a 3-atom W cluster on bare InP(110), lowest form found, including any reaction with the surface
functional: r²SCAN+rVV10
remark: this method missed its lab check; may include a change of the surface itself; an atom lies within the surface; the lowest form lies wholly beneath the top layer; it reacts with the surface, and a lower structure may well be missing
energy per atom relative to the bulk metal: 1.99 eV